Calculated properties

Calculations on an O vacancy near the polar 4H-SiC/SiO2 interfaces (model 3) (0.6 Å into the amorphous SiO2 from interface 2, the C face, (000-1), of 4H-SiC against SiO2, total charge +1, reaction: among the atoms of Si-H-C, a step that breaks C-H and Si-H and forms C-Si and O-H) with HSE06 (remark: one path at one site in one model; the reactants have a lower arrangement; the products have a lower arrangement; not checked against measurements) yield a reaction energy (negative = exothermic) of -0.45 eV.
Calculations on a Si dangling bond (backed by two Si and one Ge, a model of the Pb1 centre) near the interface of SiO2 layer on Si0.5Ge0.5(001) strained to match silicon in-plane (1.0 Å into the Si0.5Ge0.5 from interface 1, total charge 0, reaction: Si• + HF → Si-F + H) with RPBE (remark: one path at one site in one model; the released atom ends up bonded, not free; not checked against measurements) yield a reaction energy (negative = exothermic) of 0.35 eV.
With RPBE, we obtain for oxygen vacancy near the SiO2/Si(001) interface (0.0 Å into the Si from interface 1, total charge 0, reaction: among the atoms of Si-Si + HCl, a step that breaks Si-Si and Cl-H and forms Si-H, Si-H and Si-Cl) (remark: one path at one site in one model; not checked against measurements) a reaction energy (negative = exothermic) of 0.56 eV.
With r2SCAN+rVV10, we obtain for a non-defective Si–O bond near the interface of HfO2/SiO2 on strained Si0.75Ge0.25(001) (lattice-matched to Si) (1.7 Å into the amorphous SiO2 from interface 1, the upper (001) face of Si0.75Ge0.25 against SiO2, total charge 0, reaction: among the atoms of Si-O + H2O, a step that breaks Hf-O and O-H and forms O-H and Si-O) (remark: one path at one site in one model; an end point may not be fully relaxed; not checked against measurements) a reaction energy (negative = exothermic) of 2.38 eV.
With RPBE, we obtain for an O vacancy near the interface of HfO2/SiO2 on the Si(110) substrate (0.5 Å into the amorphous SiO2 from interface 1, the upper (110) face of Si against SiO2, total charge 0, reaction: Si-Si + H2O → Si-OH + H-Si) (remark: one path at one site in one model; not checked against measurements) a reaction energy (negative = exothermic) of -0.42 eV.
Calculations on a regular Si-O bond near the interface of amorphous SiO2 on β-Ga2O3(-201) (1.7 Å into the amorphous SiO2 from interface 1, total charge 0, reaction: Si-O + HF → Si-F + H-O) with r2SCAN+rVV10 (remark: one path at one site in one model; the bonds that change differ from those named; an end point may not be fully relaxed; the reactants have a lower arrangement; not checked against measurements) yield a reaction energy (negative = exothermic) of -1.03 eV.
With HISS, we obtain for an Ga3≡N• dangling bond near the Al2SiO5/GaN(0001) interface (1.1 Å into the GaN from interface 2, the N face, (000-1), of GaN against Al2SiO5, total charge +1, reaction: among the atoms of N-H + H on an anion, a step that breaks N-H and O-H and forms N-H and O-H) (remark: one path at one site in one model; the reactants have a lower arrangement; not checked against measurements) a reaction energy (negative = exothermic) of 0.00 eV.
With RPBE, we obtain for a Si dangling bond with three Si back-bonds in the near-interface region of Si(001) covered by HfO2 (0.7 Å into the Si from interface 2, the lower (001) face of Si against HfO2, total charge 0, reaction: Si-H + NH3 → Si-NH2 + H2) (remark: one path at one site in one model; an end point may not be fully relaxed; the products have a lower arrangement; not checked against measurements) a reaction energy (negative = exothermic) of 0.00 eV.
With RPBE, we obtain for an O vacancy near the interface of SiO2 on Si0.25Ge0.75(001) at its own lattice constant (0.1 Å into the Si0.25Ge0.75 from interface 1, total charge 0, reaction: Si-Si + HF → Si-F + H-Si) (remark: one path at one site in one model; an end point may not be fully relaxed; the path dips below its start; the path dips below its end; not checked against measurements) a reaction energy (negative = exothermic) of 0.28 eV.
Calculations on a dangling bond of N3≡Ga• type near the SiO2 interface with both polar faces of GaN (0.7 Å into the GaN from interface 1, the Ga face, (0001), of GaN against SiO2, total charge 0, reaction: among the atoms of Ga-H + HF, a step that breaks Ga-O and F-H and forms Ga-F and H-H) with r2SCAN+rVV10 (remark: one path at one site in one model; the H2 is bound to the site; an end point may not be fully relaxed; the path dips below its end; not checked against measurements) yield a reaction energy (negative = exothermic) of -0.65 eV.
With RPBE, we obtain for a Ga dangling bond with two As and one O back-bond near the Al2O3/cation-terminated In0.5Ga0.5As(001) interface (0.5 Å into the In0.5Ga0.5As from interface 2, the lower cation-terminated (001) face of In0.5Ga0.5As against Al2O3, total charge 0, reaction: among the atoms of Ga-H + HCl, a step that breaks Ga-H, Al-O, Al-O and O-H and forms Ga-Cl, In-Cl and H-H) (remark: one path at one site in one model; the start was held apart, and is no minimum; the path dips below its start; the start differs between HSE06 and r2SCAN; not checked against measurements) a reaction energy (negative = exothermic) of -1.86 eV.
Calculations on a regular Si-O bond near the interface of SiO2 on the polar faces of Al0.25Ga0.75N (1.4 Å into the amorphous SiO2 from interface 2, the N face, (000-1), of Al0.25Ga0.75N against SiO2, total charge 0, reaction: Si-O + H2 → Si-H + H-O) with r2SCAN+rVV10 (remark: one path at one site in one model; the bonds that change differ from those named; the reactants have a lower arrangement; the products have a lower arrangement; not checked against measurements) yield a reaction energy (negative = exothermic) of 1.81 eV.
With HISS, we obtain for near-interface trivalent germanium (two Ge back bonds, one O back bond), GeO2 on Ge(001) (0.9 Å into the Ge from interface 1, total charge 0, reaction: Ge-F + H2O → Ge-OH + HF) (remark: one path at one site in one model; not checked against measurements) a reaction energy (negative = exothermic) of 0.13 eV.
With HSE06, we obtain for an O vacancy near the interface of orthorhombic HfO2(100) on amorphous SiO2 (5.0 Å into the amorphous SiO2 from interface 1, total charge 0, reaction: Si-Si + H2O → Si-OH + H-Si) (remark: one path at one site in one model; may include a change elsewhere in the stack; the products have a lower arrangement; the start differs between HSE06 and r2SCAN; not checked against measurements) a reaction energy (negative = exothermic) of -0.99 eV.
Calculations on a normal near-interface Hf-O bond in the o-Hf0.5Zr0.5O2(100) on a-Al2O3 system (0.0 Å into the amorphous Al2O3 from interface 1, total charge 0, reaction: among the atoms of Hf-O + H2, a step that breaks Hf-O and H-H and forms Zr-H, Al-H and O-H) with HSE06 (remark: one path at one site in one model; not checked against measurements) yield a reaction energy (negative = exothermic) of 0.54 eV.